Calculated properties

Compound  System  Method  Bader charge of Te (mean over 4 atoms 2.8 Å from the defect's centre) [e]  Bader charge of Cd (mean over 11 atoms 4.6 Å from the defect's centre) [e]
CdTe  Ag-for-Cd substitution, charge -1  r²SCAN  -0.53  0.59